Calculated properties

(0 0 1)-oriented Pt7Te surface (No. 139), slab: large | the study of adsorption in BEEF-vdW (on RPBE's structures) | BEEF-vdW error estimate for E_ads(H) 0.10 eV | BEEF-vdW ensemble spread in ΔE_ads(OOH) 0.39 eV | Bayesian error estimate (BEEF-vdW) for the difference in hydrogen and OOH adsorption energies 0.43 eV
LaAcN2 (R-3m) | r²SCAN+rVV10 | cell volume per atom 19.7 Å3/atom